Simulation summary

Formula, System, Functional, Δz of TiO at 12.71 fs [angstrom], Δz of TiO at 23.52 fs [angstrom], Δz of TiO at 39.5 fs [angstrom], Δz of TiO at 59.15 fs [angstrom], Δz of TiO at 90.02 fs [angstrom], Δz of TiO at 132.13 fs [angstrom]
pristine TiN(100) after an uptake of 2.8 O atoms nm⁻², "recoil ejection of TiO from the surface, single 7.482 eV recoil event, entire TiO fragment knocked perpendicularly away from the surface, initially held by 5 Ti–N bonds with its Ti atom 1.65 Å lower than the highest atom, lateral cell area 0.71 nm², 0 K", r2SCAN molecular dynamics, 0.590, 1.02, 1.54, 2.00, 2.52, 3.01